First-principles data

SrLa4Sn15 [P4/mmm] (no spin) was studied in r2SCAN, where its volume equals 28 Å³/atom.

Y4Ge3 [I-43d] was studied in revTPSS, where its volume equals 24 Å³/atom.

HfZrO4 [Cmmm] was studied in r2SCAN, where its volume equals 13 Å³/atom.

Within r2SCAN, YTi4N5 [Immm] is found to have a volume of 10 Å³/atom.

Within r2SCAN, MnFeAl2 [#47] is found to have a volume of 13 Å³/atom.

Co3CuAl4 [P4/mmm] was studied in r2SCAN, where its volume equals 12 Å³/atom.

MgMnTi2O6 [#146] was studied in r2SCAN+U, where its volume equals 11 Å³/atom.

CuHg2GaSe4 [I-42m] was studied in HSEsol, where its volume equals 25 Å³/atom.

Within r2SCAN, ZrF [#225] (no spin) is found to have a volume of 14 Å³/atom.

BaLa3Te4 [#166] was studied in r2SCAN+rVV10, where its volume equals 36 Å³/atom.

Pb15Zr16TaO48 [P1] was studied in r2SCAN, where its volume equals 15 Å³/atom.

Within r2SCAN, NbV3C2 [#74] is found to have a volume of 12 Å³/atom.